Computed values

GGA-PBEsol gives bromine on the tellurium site (Br_Te) in Co2AuTe4 (I4_1/amd, tetragonal) (1 in 16) a substitution energy of 0.37 eV. r²SCAN predicts that Ta substituting for Hf in a sheet of HfSHBr (1 in 9) has a substitution energy of 3.30 eV. BEEF-vdW predicts that a (11-20)-oriented surface of HfTaNb (P3m1, trigonal) (11.7 Å film) has a WF of 4.70 eV. HSE gives the (100) surface of YSc2N3 (P21/m) (11.3 Å film) a mean distance to the closest neighbouring atom of 2.146 Å, a separation of the film's two opposite outermost atomic planes of 10.06 Å and a shortest interatomic contact of 1.983 Å. GGA-PBEsol gives a (11-20)-oriented surface of Y3C2 (R-3m, rhombohedral) (3.6 Å film) a density of states N(E) averaged over approximately EF ± 0.2 eV of 0.622 states/eV per atom. rMS-RPBEl predicts that the (100) surface of LiVF4 (Cmmm) (9.6 Å film) (remark: doubtful: it includes the strain energy of another functional's geometry) has a surface energy γ of 1.60 J m-2. GGA-PBEsol gives a (11-20)-oriented surface of LiBaAlF6 (P312, trigonal) (10.3 Å film) an EA of 1.73 eV. MS1 gives a (10-10)-oriented surface of C14 YRu2 (13.5 Å film) (remark: doubtful: it includes the strain energy of another functional's geometry) a surface energy γ of 2.01 J m-2.